Simulation summary

Zr3NbC4 [R-3m], +2.4% uniaxial strain along [1-100], other dimensions held; vdW-DF-cx; N(E) within ~0.2 eV of EF 0.277 states/eV per atom
ScB3N4 [Pmm2]; WC; N(E) within ~0.2 eV of EF 0.102 states/eV per atom
NiAs-type chromium monoarsenide; GGA-PBE; N(E) within ~0.2 eV of EF 0.583 states/eV per atom; mean Fermi velocity ⟨vF⟩ 3.900 10⁵ m/s; spin polarization near EF 22.69 %; max. atomic spin moment ms 2.339 Bohr magnetons [expt.: CrAs (MnP type, Pnma): ordered moment = 1.67 μB (for Cr, double-helix order)]
2H-tantalum disulphide, at p = 1.5 GPa; optB88-vdW; N(E) within ~0.2 eV of EF 0.766 states/eV per atom
TiWN2 [R-3m], at 6 GPa; GGA-PBEsol; N(E) within ~0.2 eV of EF 0.497 states/eV per atom; mean Fermi velocity ⟨vF⟩ 6.406 10⁵ m/s
HfZr2N3 [I4/mmm]; GGA-PBE; N(E) within ~0.2 eV of EF 0.308 states/eV per atom
Hf2P3I3 [Pm], +1.6% biaxial strain in the (001) plane; PBE+D3(BJ); N(E) within ~0.2 eV of EF 0.180 states/eV per atom; energy relative to the unstrained structure 2.730 meV/atom; average in-plane normal stress (+ tensile, − compressive) 1.087 GPa
Sc2V [P-6m2]; GGA-PBEsol; N(E) within ~0.2 eV of EF 1.113 states/eV per atom; mean Fermi velocity ⟨vF⟩ 2.503 10⁵ m/s; spin polarization near EF -44.19 %; max. atomic spin moment ms 0.942 Bohr magnetons